Computed values

| formula | space group | system | functional | electron affinity [eV] |
|---|---|---|---|---|
| orthorhombic Ba2HgSbBi | Cmc21 | (100) facet, film 4.9 angstroms in thickness | hybrid DFT (HSE06) | 1.55 |
| monoclinic Ba2HgAsSb | P21/m | (010) facet, film 14.1 angstroms in thickness | DFT (r2SCAN) | 2.87 |
| CdSiSb2 | I-42d | (110) surface, 4.5 Å film | DFT (r2SCAN) | 4.42 |
| tetragonal CsNaTe | P4/nmm | (100) facet, film 7.9 angstroms in thickness | MVS | 1.37 |
| CaO3 | Aea2 | (100) surface, 11.3 Å film | optB88-vdW | 2.21 |
| tetragonal Ge3Si2C | I-4m2 | (100) facet, 7.4-Å-thick slab passivated with hydrogen | DFT (r2SCAN) | 3.58 |
| MgCd4Se2Te3 | Cm | (010) surface, 6.7 Å film | r2SCAN+rVV10 | 3.72 |
| rhombohedral BaSrNCl | R3m | (11-20) facet, film 15.7 angstroms in thickness | hybrid DFT (HSE06) | 1.14 |